compound; symmetry; method; result
LiMg3Rh4Zn4; Cm; DFT (LDA); density of electronic states g(E) within roughly 0.4 eV on either side of the Fermi level 0.333 states/eV per atom
Pd5Zn6; C2/m; PET-OMat-S (machine-learned potential); "Hill-averaged shear modulus GH 33.84 GPa; polycrystalline Young's modulus (Hill) 92.43 GPa; ν_VRH 0.365; vL (polycrystal) 4.179 km s⁻¹; aggregate shear-wave velocity VS 1.924 km s⁻¹; ΘD (elastic) 260.2 K"